Calculated properties

Task: estimate the r²SCAN+rVV10 result for a surface Si atom (bonded to 4 Ni, and to C of the adsorbate; level with the adsorbate-free surface's top heavy atom) beside reacted CF3 (split into CF2 (on Si) and F (on Si)) on bare NiSi(010), in the setting Pnma, whose b is the shortest axis (coverage 0.89 per nm²) (remark: the thin slab distorts; the surface is metastable, as it has a lower form; other products may be lower).
Answer: shortest bond length Si-Ni 2.31 Å, longest bond length Si-Ni 2.36 Å and bond length Si-C (to the adsorbate) 1.99 Å